Mo4Fe (space group I4/m); GGA-PBEsol; computed band gap 0.00 eV
Na2Cu2BrClI2 (space group P3m1), 1 + 1 superlattice; GGA-PBEsol; computed band gap 1.30 eV
orthorhombic LuNiAl2 intermetallic (space group Cmcm, No. 63); PBEsol+DMFT; computed band gap 0.00 eV
trigonal ordered In0.5Ga0.5P (space group P3m1, No. 156), 2 + 2 superlattice; B3LYP; computed band gap 1.89 eV [expt.: In0.5Ga0.5P (phase not stated): band gap = 1.83 eV (p-type)]
orthorhombic Cu2GeSSe2 (space group Cmc21, No. 36); PBEsol+D3(BJ) (remark: doubtful: the gap is so narrow that the bands may be crossed or inverted); computed band gap 0.12 eV
tetragonal HfVRuNi intermetallic (space group P4mm, No. 99); PBEsol+DMFT; computed band gap 0.00 eV
tetragonal magnesium zinc silicide MgZnSi (space group P42/mmc, No. 131), 1 + 1 superlattice; MN12-SX; computed band gap 0.00 eV
orthorhombic cobalt silicide CoSi (space group Pmmn, No. 59); HSE06; computed band gap 0.00 eV
SnAsSe3, freestanding sheet, two layers, turned 180°, Se over Se; r2SCAN+D3(BJ); computed band gap 0.00 eV
tetragonal cobalt aluminum silicide Co4Al3Si (space group P4/mmm, No. 123); MGGAC; computed band gap 0.00 eV
tetragonal neodymium manganese rhenium germanide Nd2MnReGe2 (space group P-4m2, No. 115), 1 + 1 superlattice; TM; computed band gap 0.00 eV
trigonal Ni2Cu intermetallic (space group P-3m1, No. 164); GGA-PBEsol; computed band gap 0.00 eV
tetragonal Ti4IrCu intermetallic (space group P4/mmm, No. 123); HISS; computed band gap 0.00 eV
HfTiNb4 (space group Amm2), 1 + 1 superlattice; BEEF-vdW; computed band gap 0.00 eV
tetragonal NiPtZn6 intermetallic (space group P4/mmm, No. 123), 1 + 1 superlattice; HSE06; computed band gap 0.00 eV
monoclinic rubidium copper silver phosphide Rb4CuAgP2 (space group C2/m, No. 12), 1 + 1 superlattice; mBJ; computed band gap 1.85 eV